Calculated properties

compound; system; method; remark; core-level Rh 3d5/2 binding energy (from the Fermi level, calibrated to one measured line) [eV]; core-level Rh 3d5/2 binding-energy shift (relative to the substrate's own line) [eV]; initial-state part of the Rh 3d5/2 shift (relative to the substrate's own line) [eV]; final-state (screening) part of the Rh 3d5/2 shift (relative to the substrate's own line) [eV]
bare Rh(111); "surface Rh atom (bonded to 9 Rh, and to O of the adsorbate; 0.1 Å above the adsorbate-free surface's top heavy atom) beside the adsorbed product of the step W(CO)5* → W(CO)4* + CO* (earlier: W(CO)6 dissociates at its bond to CO), coverage 1.01 per nm²"; r2SCAN ΔSCF on r2SCAN+rVV10 geometries; "its lab check passed, but had no case like this; the product may have lower forms"; 306.82; -0.40; -0.45; 0.05